{"compound": "Sr3NiN3", "space_group": "Cmcm", "method": "hybrid DFT (HSE06)", "largest local spin magnetic moment μ_spin [μ_B]": 0.552}
{"compound": "tetragonal ferric antimonate (FeSbO4)", "space_group": "#109", "system": "+1.2% biaxial strain in the (001) plane", "method": "r2SCAN+rVV10", "remark": "doubtful: the result may have an error that comes from the set-up or the analysis", "largest local spin magnetic moment μ_spin [μ_B]": 4.024}
{"compound": "CdCoF5", "space_group": "Immm", "system": "+3.6% shear strain between [010] and [001]", "method": "v2-sregTM", "largest local spin magnetic moment μ_spin [μ_B]": 3.214}
{"compound": "monoclinic MnGe3SSe3", "space_group": "#8", "method": "DFT-PBEsol", "remark": "not the ground state", "largest local spin magnetic moment μ_spin [μ_B]": 4.190}